Calculated properties

With r2SCAN on HSE06 geometries, we obtain for the Sn–Mn complex (Sn_Ga–Mn_Ga) in wurtzite GaN (No. 186) (charge 0, spin 5/2, about C1 symmetry, nucleus: Ga with 4 N at 1.90 to 1.98 Å, 3.23 Å from the atom with the most spin, the lower in isotropic coupling's size of 2 such) (remark: the isotropic part lacks core polarization; in a test radical the isotropic part was over 25% off the all-electron value) an A_iso(⁶⁹Ga) of 11.3 MHz and an anisotropic part (A∥ − a_iso)/2 of the ⁶⁹Ga hyperfine interaction of 0.67 MHz.
Calculations on Hg on the Ga site (Hg_Ga) in β-Ga₂O₃ (No. 12) (charge +1, spin 1, on the Ga site with 6 O at a mean 2.00 Å, about Cs symmetry, nucleus: Ga with 6 O at 1.91 to 2.13 Å, 3.19 Å from the atom with the most spin, mean of 2 alike) with r2SCAN on HSE06 geometries (remark: the isotropic part lacks core polarization; in a test radical the isotropic part was over 25% off the all-electron value) yield an A_iso(⁶⁹Ga) of -18.7 MHz and an anisotropic part (A∥ − a_iso)/2 of the ⁶⁹Ga hyperfine interaction of -0.09 MHz.